Simulation summary

crystal  symmetry  system  theory  remark  result
freestanding (101)-oriented rutile SnO<sub>2</sub> (P42/mnm) film 6 cation layers thick  -  without adsorbed species  r2SCAN+rVV10  not checked against measurements  mean bond length in cation layer 1 (counted from the surface, mean of both faces) 2.041 Å; mean bond length in cation layer 2 (counted from the surface, mean of both faces) 2.061 Å; mean bond length in cation layer 3 (counted from the surface, mean of both faces) 2.062 Å
aluminium  Fm-3m, #225  Cd on Al's site at the intrinsic stacking fault on (111)  r2SCAN (VASP)  -  relaxation volume (far from the fault) 7.0 Å³
additional Cu atom in BPSG containing three B and two P atoms for every 14 Si atoms  -  +2 charge state, Fermi level at the middle of the gap, averaged over supercells using the most stable site in each  HSE06 on r2SCAN geometries  not checked against measurements; the glass is a bond-switching model  solution energy (against a free Cu atom) -0.08 eV
AlH2Cp adsorbed on Al-terminated Al3Ta(110)  -  -  detailed balance with unit sticking on RPBE//rev-vdW-DF2  the same calculation in rev-vdW-DF2 missed its lab check on binding energies  log10 of the desorption rate constant in s⁻¹ (200 °C) 2.3; log10 of the desorption rate constant in s⁻¹ (300 °C) 5.1; log10 of the desorption rate constant in s⁻¹ (400 °C) 7.0
hydrogenated amorphous carbon (a-C:H, 36 at.% H, C<sub>96</sub>H<sub>54</sub> cell)  -  one H2O molecule, at one cell's bottleneck, in a ring of 24 C atoms, centred 1.65 Å from the nearest atom of the undisturbed glass, closest contact H to C 1.77 Å, at the transition state  r2SCAN+rVV10  the glass is a bond-switching model; for the intact gas, which may also react with the glass  harmonic wavenumber of the guest with the glass held still (7th highest mode) 370 cm-1; harmonic wavenumber of the guest with the glass held still (8th highest mode) 110 cm-1
bare Cu(111)  -  pinacolborane adsorbed, 0.88 nm² cell, gas at 10 Pa  transition-state theory on rev-vdW-DF2//r2SCAN+rVV10  this method missed its lab check on desorption  log10 of the equilibrium fractional coverage by the intact molecule, ignoring reactions (250 °C) -8.5
a-SiO<sub>2</sub> (normal density, bond-switching model)  -  one CO2 molecule, at one cell's bottleneck, in a ring of 7 Si and 7 O atoms, centred 2.5 Å from the nearest atom of the undisturbed glass, closest contact O to O 2.49 Å, at the transition state  r2SCAN+rVV10  the glass is a bond-switching model  Bader charge of the molecule -0.03 e; longest bond length in the molecule 1.172 Å; largest displacement of an atom of the glass 0.18 Å; strain energy of the glass 0.17 eV
intermediate in the aqueous cleavage of the Si-H bond of Si(SiH3)2(OH)-H (a cluster model of silicon) by HF  -  3 further explicit waters, etchant at 1 mol/L, associative path; at this point: adduct  ωB97M-V/SMD//B3LYP-D4  -  Si-H Wiberg bond order (bond to the leaving group) 0.90; intrinsic atomic orbital charge on the central Si 0.73 e; intrinsic atomic orbital charge on the leaving H -0.17 e; Si-F Wiberg bond order (new bond) 0.31
tantalum disilicide  P6<sub>2</sub>22, #180  randomly placed Si atoms on Ta sites, Ta-site fraction 17%, overall site fraction 5.8/100  DFT (PBEsol)  many defects may have changed form on relaxing  density 8.09 g/cm³; volume change from the perfect crystal with as many sites (uncertain by 0.5 points or more) 0.6 %
ruthenium monoaluminide  Pm-3m, #221  vacancy-assisted Ag migration, substituting for Ru, as a complex with a vacant Ru site  RPBE on r2SCAN geometries  not checked against measurements  solute-vacancy binding energy (positive if they attract) 0.20 eV
amorphous InGaZnO4 (cooled at 270 K/ps)  -  O atom (bonded to 2 In and 2 Zn; 2.81 Å from the defect) at interstitial H (charge -1; as a hydroxyl; nearest metals Zn at 2.2 Å, Zn at 2.3 Å, In at 2.5 Å, In at 2.6 Å and In at 2.7 Å)  DFT (r2SCAN)  not checked against measurements; a learned potential made the glass; metals trap two of the electrons, and in HSE06 such forms are almost never as stable as charge +1; includes a lasting rearrangement of the glass; without the cell's charged background, about 0.2 eV higher per unit of positive charge; with the core hole its sign may differ  initial-state O 1s binding-energy shift (relative to its element's mean in the defect-free film) 0.19 eV; initial-state O 1s binding-energy shift (relative to the same atom without the defect) 0.08 eV
zinc blende GaN with Gd on 4.17% of the cation sites  -  stress-free, one quasi-random Ga46Gd2N48 cell  DFT (r2SCAN)  not checked against measurements  energy relative to the wurtzite phase 20.1 meV per formula unit
amorphous phase of In-Ga-Zn-O with 4:2:3 cation stoichiometry  -  In atom (bonded to 5 O; 2.38 Å from the defect) at an O vacancy (charge +2; the missing O was bonded to 3 In; nearest metals In at 2.3 Å, In at 2.4 Å, In at 2.7 Å, Ga at 3.0 Å and Zn at 3.1 Å)  DFT (r2SCAN)  such values missed their lab check, which had only other elements; a learned potential made the glass; includes a lasting rearrangement of the glass  quadrupole coupling C_Q of ¹¹⁵In 254 MHz; field-gradient asymmetry η 0.36
decomposition of chemisorbed or physisorbed SiF<sub>3</sub>I to surface-bound SiF<sub>2</sub>I and F on Ni/Si-terminated NiSi(111)  -  -  RPBE//rev-vdW-DF2  only an estimate, as no saddle converged  energy of the transition state relative to the gas-phase reactant 0.93 eV
gaseous Ta(NtBu)F⁻  -  doublet, anion of: (tert-butylimido)fluorotantalum  ωB97X-D3(BJ)  -  Ta-N distance 1.806 Å; Ta-F distance 1.981 Å; F-Ta-N angle 157 degrees
the reaction Ru(cymene)(chd)* + O* → Ru(cyclo[C(CH(CH2)(CH3))CHCHC(CH3)CHCH])(chd)* + OH* on Ru(10-15)  -  chd: 1,3-cyclohexadiene, cymene: p-cymene  rev-vdW-DF2  this method missed its lab check; close to its periodic image, so may depend on the cell's size; the barrier may be far too high, as the path may not begin at the reactant's lowest pose  activation barrier from the separately adsorbed reactants 2.03 eV
OsNbTe<sub>4</sub>  Pmn2<sub>1</sub>, #31  r2SCAN-relaxed structure, a < b < c  r2SCAN + SOC  without dispersion, so weakly bound layers or chains may lie too far apart  mean Fermi velocity 2.73 ×10⁵ m/s
α-Al2O3  R-3c  P on Al's site, charge -1, spin 1/2, about C3 symmetry, nucleus: Al with 6 O at 1.79 to 2.06 Å, 2.96 Å from the atom with the most spin, mean of 3 alike  hybrid DFT (HSE06)  the isotropic part lacks core polarization  isotropic ²⁷Al hyperfine coupling a 3.20 MHz; axial ²⁷Al hyperfine coupling b (A∥ = a + 2b) 0.63 MHz
2H-MoSe2 (P63/mmc) with P on 1.56% of the Se sites (5.0×10²⁰ cm⁻³)  -  bulk layered crystal, periodic array of neutral dopants, at the undoped r2SCAN+rVV10 lattice, no spin-orbit coupling  LAK on r2SCAN+rVV10 geometries  not checked against measurements  shift on doping of the lowest level into which the valence band edge splits (minority spin) -0.524 eV; spectral weight of the lowest level into which the valence band edge splits (minority spin) 8 %; shift on doping of the second-lowest level into which the valence band edge splits (minority spin) 0.095 eV; spectral weight of the second-lowest level into which the valence band edge splits (minority spin) 91 %
4H-carborundum  P6<sub>3</sub>mc, #186  Ag<sub>C</sub>, 2b site, 4-fold coordinated by Si, average neighbour distance 1.88 Å, at the chemical potentials giving the lowest formation energy, μ_Ag = 0 eV and μ_C = -0.59 eV referenced to the elements  r2SCAN with HSE06 band edges  not converged with the cell's size; an unsure finite-size correction; not checked against measurements  formation energy with Fermi level at valence band top (charge +3) 2.92 eV
isolated neutral Pd–Re atom pair  -  lowest unrestricted SCF solution located  scalar-relativistic CCSD(T)  unlike r2SCAN's  net number of unpaired spins (0.4 Å apart) 3; net number of unpaired spins (1.1 Å apart) 3; net number of unpaired spins (1.6 Å apart) 1
amorphous phase of In-Ga-Zn-O with 2:2:1 cation stoichiometry  -  H atom (of a hydroxyl; nearest O at 0.971 and 2.17 Å; its O has Zn at 1.99 Å (which has 4 O), In at 2.16 Å (6 O), In at 2.51 Å (6 O)) at interstitial H (charge +1; as a hydroxyl; nearest metals Zn at 2.3 Å, In at 2.5 Å, Zn at 2.6 Å, In at 2.6 Å and In at 2.8 Å)  HSE06 on r2SCAN geometries  such values missed their lab check, which had only other elements; a learned potential made the glass  quadrupole coupling C_Q of ²H 0.280 MHz; field-gradient asymmetry η 0.06
wurtzite-type Zn<sub>0.67</sub>Mg<sub>0.33</sub>O substituted with sodium on 4.17% of the cation sites and compensating oxygen vacancies on 2.08% of the oxygen sites  -  unstressed single-domain crystal, disorder represented by a single Zn<sub>30</sub>Mg<sub>16</sub>Na<sub>2</sub>O<sub>47</sub> quasirandom cell  DFT (r2SCAN)  not checked against measurements  elastic constant C11 188 GPa; elastic constant C12 109 GPa; elastic constant C13 96 GPa; elastic constant C33 170 GPa; elastic constant C44 41 GPa
CaTiO<sub>3</sub> (perovskite, 8 f.u.) with Y-for-Ti substitution (×1) and interstitial H (×1)  -  lowest-energy configuration found, zero stress, space group P1, pseudocubic axes with a ≤ b ≤ c  PBEsol on r2SCAN+rVV10 geometries  not checked against measurements  mean Born effective charge of Ca along a 2.49 e; mean Born effective charge of Ca along b 2.41 e; mean Born effective charge of Ca along c 2.43 e; mean Born effective charge of Ti along a 6.07 e; mean Born effective charge of Ti along b 5.93 e; mean Born effective charge of Ti along c 5.76 e
bare Cu2O(111)  -  ordered monolayer of the thiol C12H26S (R-SH → RS* + H*, R = dodecyl, H* on a surface anion)  BEEF-vdW on rev-vdW-DF2 geometries  not checked against measurements; a non-stoichiometric surface may be more stable; a small difference, which magnifies errors; at one density or more, the molecules pull a cation off the surface, and may etch it; at one density or more, includes a rearrangement of the surface  reaction energy per added molecule (on going from 3.23 to 4.84 per nm², negative if favourable) -1.8 eV
step from cyclo[C(CHC)CHCHCHCH]* and O* (initial state) to cyclo[C(CHC)CCHCHCH]* and OH* (final state) on the Ir(111) facet  -  -  r2SCAN+rVV10//rev-vdW-DF2  the same calculation in rev-vdW-DF2 missed its lab check; the barrier may be too low, as DFT didn't follow the whole path  activation barrier from the separately adsorbed reactants 1.57 eV
third intermediate in the aqueous cleavage of the Ge-O bond of GeCl3-OGeH3 (a cluster model of GeO2) by HF2⁻  -  3 further explicit waters, etchant at 1 mol/L, associative path; at this point: adduct  ωB97M-V/SMD//B3LYP-D4  -  Ge-O Wiberg bond order (bond to the leaving group) 0.43; intrinsic atomic orbital charge on the central Ge 1.33 e; intrinsic atomic orbital charge on the leaving O -0.77 e; Ge-F Wiberg bond order (new bond) 0.48
gaseous W(O)H  -  name: hydridooxotungsten  binary-encounter-Bethe (BEB) theory on Hartree-Fock orbitals with an ωB97M-V threshold  not checked against measurements; Hartree-Fock's electronic state may differ from DFT's  peak total electron-impact ionization cross section 6.67 Å²; electron energy at the peak of the ionization cross section 75 eV
β-Si<sub>3</sub>N<sub>4</sub>(0001) termination carrying 6.0 NH<sub>2</sub> + 6.0 NH per nm²  -  N atom (in C6H18N3Ti; bonded to 2 C and Ti; one of 3 alike) of the adsorbed product of the step N-H* + Ti(NMe2)4 → N-Ti(NMe2)3* + HNMe2, areal coverage of 0.67 per square nanometer  r2SCAN+rVV10  the product may have lower forms  bond length N-C 1.44 Å; bond length N-Ti 1.91 Å; height above the adsorbate-free surface's top heavy atom 2.8 Å
gas-phase dissociative ionization e⁻ + MoCl(PMe3)2 → MoCl(PMe3)⁺ + PMe3 + 2 e⁻  -  -  B2GP-PLYP-D3(BJ)//ωB97X-D3(BJ)  not checked against measurements  thermochemical threshold energy at 0 K 7.59 eV
OH⁻ attack on Zn(OH)(H<sub>2</sub>O)<sub>2</sub>–OZn(OH)(H<sub>2</sub>O)<sub>2</sub> with Zn–O bond rupture in water (molecular model of indium, gallium, zinc or tin oxides such as IGZO or ITO)  -  3 additional explicit water molecules, 1 M etchant, hydrolysis  ωB97M-V/SMD//B3LYP-D4  this method missed its lab check; the metal has fewer neighbors than in many solids, so may react far more easily than its film; the metal may hold too few waters; ωB97M-V's barriers on metals are below measured ones; forms with a further bridge, which can be much lower, were left out  Gibbs energy barrier at 25 °C (largest rise from the reactants or any minimum reached first) 42.0 kJ/mol; log10 of the Eyring rate per bond in s⁻¹ (25 °C, 1 mol/L of etchant) 5.4
SrTiO<sub>3</sub> perovskite  -  P-1 film in (111) orientation, strained -0.5% along both in-plane directions  HSE06 on r2SCAN+rVV10 geometries  not checked against measurements; its symmetry isn't settled  computed band gap 3.44 eV